1. alpha-Al2O3 (space group R-3c), Mg on Al's site next to N on O's site, charge -1, spin 1/2, about C1 symmetry, nucleus: Al with 1 N at 1.86 Å and 5 O at 1.86 to 2.01 Å, 1.86 Å from the atom with the most spin: DD-PBE0 on HSE06 geometries (remark: the isotropic part lacks core polarization) a$_{iso}$(²⁷Al) -34.2 MHz, b(²⁷Al) = (A$_{∥}$ − A$_{iso}$)/2 0.60 MHz
2. wurtzite AlN (space group P63mc), Be on Al's site next to C on N's site, charge +1, spin 1/2, about Cs symmetry, nucleus: Al with 3 N at 1.85 to 1.91 Å and 1 C at 2.23 Å, 2.23 Å from the atom with the most spin, mean of 2 alike: r2SCAN on HSE06 geometries (remark: this charge is never the stable one; the isotropic part lacks core polarization) a$_{iso}$(²⁷Al) 57.5 MHz, b(²⁷Al) = (A$_{∥}$ − A$_{iso}$)/2 9.81 MHz